DFT results

[r²SCAN+rVV10] ordered AlSb₀.₇₅As₀.₂₅ in No. 215, Mg interstitial, ordered phase of the alloy (remark: the guest may have taken a host atom's site): QTAIM charge of the Mg atom with the defect in the 0 charge state = 1.55 e